First-principles data

Q: What does GFN1-xTB (tight binding) give for PbGe₇ (P3m1)?
A: The polycrystalline shear modulus in the Voigt-Reuss-Hill approximation is 23.20 GPa, the Hill-averaged Young's modulus is 61.82 GPa, the C11 is 90.52 GPa, the C12 is 47.15 GPa, the C13 is 42.56 GPa and the C33 is 109.3 GPa.

Task: estimate the MACE-MPA-0 (machine-learned potential) result for AgCu₂Sn (Pmm2).
Answer: polycrystalline shear modulus in the Voigt-Reuss-Hill approximation 25.01 GPa, Hill-averaged Young's modulus 68.49 GPa, Poisson's ratio from the Hill-averaged bulk and shear moduli 0.369, longitudinal sound speed in the polycrystalline material 3.648 km s⁻¹, polycrystalline shear wave velocity 1.660 km s⁻¹ and Debye characteristic temperature from elastic data 220.3 K

Q: What does MACE-MPA-0 (machine-learned potential) give for NiCuAl₄ (P4/mmm)?
A: The polycrystalline shear modulus in the Voigt-Reuss-Hill approximation is 51.27 GPa, the Hill-averaged Young's modulus is 132.1 GPa, the C11 is 196.8 GPa, the C12 is 38.39 GPa, the C13 is 67.07 GPa and the C33 is 200.4 GPa.

Task: estimate the PET-OMat-S (machine-learned potential) result for TaNbNi6 (P4/mmm).
Answer: polycrystalline shear modulus in the Voigt-Reuss-Hill approximation 53.93 GPa, Hill-averaged Young's modulus 149.0 GPa, C11 266.9 GPa, C12 180.4 GPa, C13 180.4 GPa and C33 265.4 GPa

Q: What does MACE-MPA-0 (machine-learned potential) give for Sn3Ge3P8 (R-3m)?
A: The polycrystalline shear modulus in the Voigt-Reuss-Hill approximation is 16.87 GPa, the Hill-averaged Young's modulus is 46.77 GPa, the C11 is 98.43 GPa, the C12 is 56.93 GPa, the C13 is 50.44 GPa and the C33 is 105.3 GPa.

Task: estimate the rigid-ion Morse (force field) result for CoZn5O6 (P3m1).
Answer: polycrystalline shear modulus in the Voigt-Reuss-Hill approximation 37.85 GPa, Hill-averaged Young's modulus 104.5 GPa, C11 205.5 GPa, C12 134.9 GPa, C13 117.3 GPa and C33 168.8 GPa

Q: What does MACE-MPA-0 (machine-learned potential) give for CoCu (R3̄m)?
A: The polycrystalline shear modulus in the Voigt-Reuss-Hill approximation is 76.98 GPa, the Hill-averaged Young's modulus is 201.4 GPa, the energy difference ΔE with respect to the C2/m phase is -0.92 meV/atom, the Poisson's ratio from the Hill-averaged bulk and shear moduli is 0.308, the longitudinal sound speed in the polycrystalline material is 5.591 km s⁻¹ and the polycrystalline shear wave velocity is 2.944 km s⁻¹.

Q: What does PET-OMat-S (machine-learned potential) give for CoRu₃GeSi₃ (Pm)?
A: The polycrystalline shear modulus in the Voigt-Reuss-Hill approximation is 93.13 GPa, the Hill-averaged Young's modulus is 241.2 GPa, the Poisson's ratio from the Hill-averaged bulk and shear moduli is 0.295, the longitudinal sound speed in the polycrystalline material is 6.351 km s⁻¹, the polycrystalline shear wave velocity is 3.423 km s⁻¹ and the Debye characteristic temperature from elastic data is 477.1 K.

Q: What does PET-OMat-S+D3(BJ) (machine-learned potential) give for Y₆ScGaN₈ (C2/m)?
A: The polycrystalline shear modulus in the Voigt-Reuss-Hill approximation is 103.2 GPa, the Hill-averaged Young's modulus is 256.3 GPa, the Poisson's ratio from the Hill-averaged bulk and shear moduli is 0.242, the longitudinal sound speed in the polycrystalline material is 7.184 km s⁻¹, the polycrystalline shear wave velocity is 4.189 km s⁻¹ and the Debye characteristic temperature from elastic data is 582.1 K.

Task: estimate the DFT-PBEsol result for InAlPSb (P3m1).
Answer: polycrystalline shear modulus in the Voigt-Reuss-Hill approximation 28.70 GPa, Hill-averaged Young's modulus 74.03 GPa, C11 100.5 GPa, C12 41.83 GPa, C13 30.52 GPa and C33 121.7 GPa

Task: estimate the MACE-MPA-0 (machine-learned potential) result for Al2B2N3Sb (Amm2) (remark: doubtful: it relaxed to a cell whose proportions differ from the given one's by over 8%).
Answer: polycrystalline shear modulus in the Voigt-Reuss-Hill approximation 26.65 GPa, Hill-averaged Young's modulus 71.65 GPa, Poisson's ratio from the Hill-averaged bulk and shear moduli 0.344, longitudinal sound speed in the polycrystalline material 5.817 km s⁻¹, polycrystalline shear wave velocity 2.834 km s⁻¹ and Debye characteristic temperature from elastic data 384.6 K

Q: What does PET-MAD-S 1.6 (machine-learned potential) give for Bi₂P₂Se₃ (R3̄m) (remark: doubtful: it relaxed to a cell whose proportions differ from the given one's by over 8%)?
A: The polycrystalline shear modulus in the Voigt-Reuss-Hill approximation is 9.28 GPa, the Hill-averaged Young's modulus is 24.84 GPa, the C11 is 58.74 GPa, the C12 is 37.07 GPa, the C13 is 15.78 GPa and the C33 is 21.26 GPa.

Q: What does rev-vdW-DF2 give for antifluorite Rb₂O?
A: The polycrystalline shear modulus in the Voigt-Reuss-Hill approximation is 9.72 GPa, the Hill-averaged Young's modulus is 25.94 GPa, the C11 is 61.95 GPa, the C12 is 8.13 GPa and the C44 is 4.11 GPa.

Q: What does SevenNet-0 (machine-learned potential) give for Al₅GaN₄As₂ (P31m)?
A: The polycrystalline shear modulus in the Voigt-Reuss-Hill approximation is 35.58 GPa, the Hill-averaged Young's modulus is 95.00 GPa, the C11 is 146.6 GPa, the C12 is 81.00 GPa, the C13 is 67.85 GPa and the C33 is 138.9 GPa.

Task: estimate the PET-OMat-S (machine-learned potential) result for Co3RuSi8 (Pmmm).
Answer: polycrystalline shear modulus in the Voigt-Reuss-Hill approximation 51.23 GPa and Hill-averaged Young's modulus 139.3 GPa

Task: estimate the MACE-MPA-0 (machine-learned potential) result for Sr₂HfPbO₆ (Fm3̄m).
Answer: polycrystalline shear modulus in the Voigt-Reuss-Hill approximation 74.55 GPa, Hill-averaged Young's modulus 190.6 GPa, C11 271.3 GPa, C12 79.67 GPa, C44 62.98 GPa and Poisson's ratio from the Hill-averaged bulk and shear moduli 0.279